adsorbed H atom on the (0001) surface of Ru precovered with 1.3 CF3C(O)CHC(O)CF3 per nm², 1.59 nm² cell, hfac: hexafluoroacetylacetonate; optB88-vdW//rev-vdW-DF2 (remark: the same calculation in rev-vdW-DF2 missed its lab check on clean surfaces); formation energy referenced to gas-phase H$_{2}$: -0.55 eV
polar orthorhombic (Pca21) Hf0.5Zr0.5O2 with Zn on 3.12% of the cation sites and compensating vacancies on 1.56% of the O sites, (111) film at 0% biaxial strain, one quasi-random Zr16Hf15ZnO63 cell, uniform polarization reversal with the polar and spacer layers swapping roles; r²SCAN+rVV10; average anion displacement relative to the cations: 0.546 Å; effective charge of an anion over its travel: -1.96 e
HfZrO$_{4}$ (space group Pc), H interstitial next to Ti on the Hf site (H$_{\mathrm{i}}$–Ti$_{\mathrm{Hf}}$), polar orthorhombic phase, Hf and Zr in alternate (001) planes, charge 0, spin 1/2, about C1 symmetry, nucleus: Zr with 7 O at 2.04 to 2.26 Å, 3.33 Å from the atom with the most spin; PBEsol on HSE06 geometries (remark: not checked against measurements); ⁹¹Zr quadrupole coupling constant C$_{Q}$: 16.3 MHz
reaction Sc(acac)3* → Sc(CH3C(O)CHC(CH2)O)(acac)2* + H* on Al/Sc-terminated Al3Sc(111) precovered with 1.5 acac per nm², 2.03 nm² cell, acac: acetylacetonate; harmonic transition-state theory on RPBE//rev-vdW-DF2 (remark: the barrier may be too high, as the path starts above the reactants' lowest state; the layer rearranges into a higher form than its reference, and a lower one may exist; may be too fast, as any rise to the separated fragments isn't counted; the reactant is unbound in this method, so this means little); log10 of the forward rate constant in s⁻¹ at 200 °C: 1.8; log10 of the forward rate constant in s⁻¹ at 300 °C: 3.8; log10 of the forward rate constant in s⁻¹ at 400 °C: 5.1
bilayer In$_{2}$S$_{3}$ in the α-In$_{2}$Se$_{3}$ structure with oppositely polarized layers (octahedral sides inward, AbBcA BaCcB stacking), under a vertical pressure of 2 GPa, sites lettered from the bottom, anions in capitals; HSE06 on r²SCAN+rVV10 geometries (remark: not checked against measurements; a layer's own planes slip at some shifts, so it may keep its form only by symmetry); E$_{VBM}$ relative to the top-surface vacuum level, at k = Γ + 0.39(K − Γ): -5.770 eV; share of the VBM partial charge density in layer 1 from the bottom: 50 %; share of the VBM partial charge density in layer 2 from the bottom: 50 %; energy of the conduction band bottom at the zone centre with the top-side vacuum level set to zero: -4.034 eV; layer-projected weight of the conduction band minimum (CBM) on layer 1 from the bottom: 54 %; layer-projected weight of the conduction band minimum (CBM) on layer 2 from the bottom: 46 %
wurtzite AlN (space group P63mc), Hf on Al's site next to Ti on Al's site, charge 0, spin 1, about C1 symmetry, nucleus: Al with 4 N at 1.85 to 1.90 Å, 3.15 Å from the atom with the most spin; r²SCAN on HSE06 geometries (remark: the isotropic part lacks core polarization); a$_{iso}$(²⁷Al): 22.3 MHz; axial part b of the aluminum-27 hyperfine interaction (A∥ = A$_{iso}$ + 2b): 1.23 MHz
Ge (space group Fd-3m), S substituting for Ge at an undissociated screw dislocation, Burgers vector 1/2⟨110⟩, line along ⟨110⟩, core structure: glide set, reconstructed with a double period, one defect per 16.1 Å of line; DFT (r2SCAN) (remark: this method missed its lab check in Si; the clean core has a lower form, which was corrected for; the clean dislocation would itself be charged); dislocation binding energy (positive = attractive), E$_{F}$ at 48% of the gap above the VBM, charge 0 at the core and +1 in the bulk: 1.55 eV
bare Pt(111), ordered monolayer of the phosphonic acid C8H19O3P (R-PO(OH)2 → RPO3* + H2, R = octyl), 5 molecules per nm², 1 per cell; rev-vdW-DF2 (remark: not checked against measurements); ΔE$_{rxn}$ per molecule (vs uncoated surface + gas, negative if favourable): -0.38 eV; SAM formation energy per area vs the unfunctionalized surface and gas-phase precursor (favorable when negative): -1.9 eV/nm²; work function Φ of the uncoated substrate: 5.98 eV
β-ZrF$_{4}$ (-111) surface, ligand transfer F* + SOCl2 → Cl* + SOFCl, which hands Cl to a top Zr atom (originally bonded to 6 F), 1.80 nm² cell; r²SCAN+rVV10 (remark: not checked against measurements; includes a rearrangement after desorption); desorption energy (E$_{des}$) of the gas-phase product: -0.26 eV
W at the Σ13 (431)[-111] symmetric tilt grain boundary in fcc Cu, one solute atom per 0.98 nm²; DFT (PBEsol) (remark: only its sign in r2SCAN was checked against measurements); Δ(2γ_int) per solute atom in the Rice-Wang model, solute in the as-cleaved position (negative = embrittling): 1.04 eV
clean Si(001)-(2×1) under +3.0% biaxial strain, neutral Al atom on Si's site, 2.51 nm² cell; RPBE//r²SCAN+rVV10 (remark: r2SCAN+rVV10 missed its lab check; a bare dimer is flat rather than buckled in some state; a structure isn't fully relaxed; on this stretched face a flat dimer may be lower; the reference has a trapped carrier, so it depends on that one's depth); ΔE$_{seg}$ (L9 → L1, surface layer), <0 favourable: -1.23 eV; E(layer 2) − E(layer 9): -0.61 eV; energy change on moving the atom from the ninth to the third layer, between dimer rows: -0.55 eV; segregation energy from layer 9 to layer 4 (between dimer rows), negative if favorable: -0.33 eV; sixth-layer segregation energy, referenced to the ninth layer, negative if favourable: -0.03 eV
wurtzite ZnO(0001) sandwiched between short-circuited W-terminated WN(0001) electrodes, 8 cation planes thick, NiAs-type WN strained to fit the film, single domain, at the interface that the polarization points away from; r²SCAN+rVV10 (remark: not checked against measurements; an interface reacted; the film reconstructed here); interfacial separation (outermost film cations to first electrode plane): 3.53 Å; Δz$_{buckling}$ (first electrode layer): 0.02 Å; Bader charge summed over the near half of the electrode, per interface area: 10.14 e/nm²; average net charge on the film's outermost oxygen atoms from Bader analysis: -1.02 e; z(outermost O) − z(outermost cations) in the film (z pointing outward): 2.29 Å
(110) surface of GaAs with one OH bonded to each surface Ga and one H bonded to each surface As, recoil ejection of AsH from the surface, kick along the outward normal to the group AsH as a whole, which has 3 As-Ga bonds to the surface and whose As lies 2.08 Å below the highest atom, 1.35 nm² cell at 0 K, one trajectory after a recoil of 8.669 eV; r²SCAN molecular dynamics; force on the AsH group directed back towards the surface at 120.49 fs: 0.57 eV/Å; force on the AsH group directed back towards the surface at 151.02 fs: 0.01 eV/Å; force on the AsH group directed back towards the surface at 182.52 fs: 0.12 eV/Å
surface step CH$_{3}$OH* + F* → CH$_{3}$O* + HF* on an Mo(321) slab carrying 10.8 preadsorbed F atoms per nm², 1.11 nm² cell; harmonic transition-state theory on r²SCAN+rVV10//rev-vdW-DF2 (remark: the same calculation in rev-vdW-DF2 missed its lab check on clean surfaces' barriers); log₁₀(k$_{1}$/s⁻¹), forward step, per site with θ = 1 for each adsorbed reactant, T = 200 °C: 11.1; log₁₀(k$_{1}$/s⁻¹), forward step, per site with θ = 1 for each adsorbed reactant, T = 300 °C: 11.5; log₁₀(k$_{1}$/s⁻¹), forward step, per site with θ = 1 for each adsorbed reactant, T = 400 °C: 11.7; log10 of the reverse reaction rate per site in s⁻¹ at unit coverages and 300 °C: 9.0
gas-phase formation of Pt(NH$_{2}$NH)F$_{5}$ and HF from PtF$_{6}$ and N$_{2}$H$_{4}$ by protonolysis; PBE0-D3(BJ)//ωB97X-D3(BJ) (remark: the same calculation in ωB97M-V missed its lab check on activation energies; strong spin-orbit coupling is left out); enthalpy barrier at 298 K with respect to the free reactants on the triplet potential energy surface: -180.1 kJ/mol
reaction Al(N(CH3)2)(Me-amd)* → Al(N(CH3)2)* + Me-amd* on Al/Cu-terminated η2-CuAl(001) (axes b < c < a), Me-amd: N,N'-dimethylacetamidinate; optB88-vdW//rev-vdW-DF2 (remark: the same calculation in rev-vdW-DF2 missed its lab check; the saddle has no imaginary mode on a rigid slab; DFT didn't follow the whole path); intrinsic activation energy of the surface step, from the adsorbed reactant: 1.22 eV
fluorinated C-type Y$_{2}$O$_{3}$(111), 9.3 F per nm², etch step *YF2 + *O + HF(g) + H2O(g) → *YF2-F + *O-H + H2O(g) (HF splitting its H-F bond over YF2 and O, with H2O as the proton's relay), at a site with one Y that starts bonded to O at 2.20, O at 2.22, O at 2.28, O at 2.33, F at 2.29 and F at 2.38 Å, 1.94 nm² cell; r²SCAN+rVV10 (remark: the surface has many forms, and lower ones may exist); ZPE contribution to E$_{coads}$ of both molecules before reaction: 0.18 eV; zero-point contribution to ΔE$_{rxn}$ from separated reactants to separated products: 0.11 eV
Al$_{3}$Zr (space group I4/mmm), isolated [100] nanowire with a diameter of 0.47 nm, made, D023 structure, 4 atoms per repeat, as Al3Zr; DFT (r2SCAN) (remark: not checked against measurements; magnetic here, unlike the bulk, perhaps spuriously); E − E$_{bulk}$ per atom at 0 K: 1.881 eV/atom; (E − E$_{bulk}$)/A at 0 K (A the nominal surface area): 2.05 J/m²
amorphous In-Zn-O with In:Zn = 5:1, O atom (bonded to 4 In at 2.15 to 2.33 Å), defect-free, quenched sample 7; LAK on r²SCAN geometries (remark: such values missed their lab check; a learned potential made the glass); ¹⁷O quadrupole coupling constant (C_Q): -1.87 MHz
non-crystalline HfO$_{2}$ carrying 6.7 OH per nm² of surface, reacted SiMeCl3 (split into CH3Cl2Si (on O) and Cl (on Hf)), coverage 0.84 per nm²; r²SCAN on r²SCAN+rVV10 geometries (remark: one small patch, and a learned potential made the glass; other products may be lower); adsorption-induced vacuum level shift ΔE$_{vac}$ (relative to the surface without adsorbate): 0.32 eV
the reaction Hf(N(CH3)2)2(NH3)(Cp)* → Hf(N(CH3)2)2(NH2)(Cp)* + H* on Hf/N-terminated HfN(100); harmonic transition-state theory on rev-vdW-DF2 (remark: this method missed its lab check on barriers; the barrier may be too low, as DFT didn't follow the whole path); log10 of the forward rate constant in s⁻¹ at 200 °C: 4.4; log10 of the forward rate constant in s⁻¹ at 300 °C: 5.9; log10 of the forward rate constant in s⁻¹ at 400 °C: 7.0; log10 of the reverse reaction rate per site in s⁻¹ at unit coverages and 300 °C: -8.0
WSi$_{2}$ (space group I4/mmm), Rh on the W site (RhW), rich limits set by the pure elements or spontaneous vacancies, ignoring other compounds; optB86b-vdW on r²SCAN geometries (remark: not checked against measurements; may not be converged with the cell's size); heat of solution of bulk rhodium at the W-rich limit: 0.80 eV; heat of solution of bulk rhodium at the Si-rich limit: -0.12 eV
amorphous In-Zn oxide (In:Zn = 1:2), O atom (neighbours Zn at 1.93 Å (which has 4 O), Zn at 2.05 Å (4 O), Zn at 2.05 Å (4 O), Zn at 2.10 Å (5 O)), defect-free, quenched sample 3, rearranged to a lower form, 1 eV broadening, energy scale calibrated to ZnO's measured peak; r²SCAN with a full core hole (remark: such values missed their lab check; a learned potential made the glass); photon energy at which the O K-edge absorption cross section first reaches 0.25 Mb: 531.69 eV; centroid energy of the O K-edge absorption spectrum between 528 and 548 eV: 538.69 eV; position of the 1st of 2 absorption peaks at the O K edge: 534.1 eV; energy position of oxygen K-edge XANES peak 2 of 2: 546.2 eV
amorphous La2Si2O7, reaction La-O + H2S → La-SH + H-O of one molecule with one La-O bond, at one 2.41 Å bond picked for a low transition state, with the attacked La bonded to 7 O, and the leaving O to 1 Si and 2 La at angles of 97° and 121° to the bond, in the product; r²SCAN+rVV10 (remark: a learned potential made the glass; other bonds change too; the attacked bond doesn't fully break); distance of the departing oxygen atom from the attacked lanthanum atom: 2.70 Å; d(La–S) between the attacked atom and the S from the molecule: 3.41 Å; distance between the S of the molecule and the transferred H: 2.11 Å; distance d(O–H) between the leaving and transferred atoms: 1.00 Å
cyclo[CH$_{2}$CH$_{2}$CH$_{2}$CHCH] adsorbate on the Al-terminated (100) surface of NiAl; RPBE//rev-vdW-DF2 (remark: the same calculation in rev-vdW-DF2 missed its lab check); E$_{ad}$ (negative = bound): -0.85 eV; formation energy (reference species: CH$_{4}$(g), H$_{2}$(g)): 4.52 eV
amorphous In-Zn-O with In:Zn = 1:1, O atom (of a hydroxyl; neighbours Zn at 1.90 Å (which has 4 O), Zn at 2.03 Å (4 O), In at 2.35 Å (5 O); H at 1.002 Å; 1.0 Å from the defect) at interstitial H (charge +1; as a hydroxyl; nearest metals Zn at 2.5 Å, Zn at 2.5 Å, In at 2.7 Å, In at 3.0 Å and In at 3.0 Å), 1 eV broadening, energy scale calibrated to ZnO's measured peak; r²SCAN with a full core hole (remark: not checked against measurements; a learned potential made the glass); maximum cross-section σ$_{max}$ of the 1st of 2 O K-edge absorption peaks: 0.75 Mb; O K-edge XAS intensity at the top of peak 2 of 2 (as a cross section): 1.74 Mb
uncovered (111) face of rhodium, surface Rh atom (bonded to 9 Rh, and to P of the adsorbate; 0.1 Å above the adsorbate-free surface's top heavy atom) beside intact adsorbed PCl3, coverage 1.01 per nm²; r²SCAN on r²SCAN+rVV10 geometries (remark: at best metastable, as a reacted form is lower); Bader charge on Rh in the ground state: -0.18 e; QTAIM charge of Rh in the presence of the core hole, including the hole's charge: -0.27 e
4H-SiC (space group P6$_{3}$mc), Mg on the Si site next to B on the Si site (MgSi–BSi), 4H polytype, charge -1, C1 symmetry; HSE06 at r²SCAN's lattice (remark: the ground state's spin is unsure); d$_{min}$(B–C) at the defect: 1.672 Å
AlSb, Ag interstitial (Ag$_{\mathrm{i}}$); r²SCAN+rVV10 (remark: this charge state isn't settled); Q$_{Bader}$(Ag), q = +1: -0.08 e
reaction Si2H6* → 2 SiH3* on Ni/Si-terminated NiSi(111) precovered with 1.3 iPr-amd per nm², 1.54 nm² cell, iPr-amd: N,N'-diisopropylacetamidinate; rev-vdW-DF2 (remark: this method missed its lab check on clean surfaces' barriers; an adsorbed state may be short-lived); intrinsic activation energy of the surface step, from the adsorbed reactant: 0.56 eV
OH-terminated anatase TiO$_{2}$(001) with 4.7 terminal OH groups per nm², reaction O-H* + MgCp2 → O-Mg(C5H5)* + CpH (first ligand exchange), 1.28 nm² cell; r²SCAN+rVV10; product-state bond length of the newly formed Mg–O bond: 1.99 Å
C (space group Fd-3m), Ge on C's site next to interstitial C, charge -1, spin 1/2, about Cs symmetry, nucleus: C with 4 C at 1.44 to 1.58 Å, 2.22 Å from the atom with the most spin, mean of 2 alike; hybrid DFT (HSE06); carbon-13 contact hyperfine coupling: 68.0 MHz; dipolar ¹³C hyperfine coupling constant T (A∥ = a$_{iso}$ + 2T): 5.35 MHz; spin density integrated over the atom's Voronoi cell: 0.040 electrons; PAW-sphere s spin population of the atom: 0.009 electrons; p-orbital spin population in the atom's PAW sphere: 0.024 electrons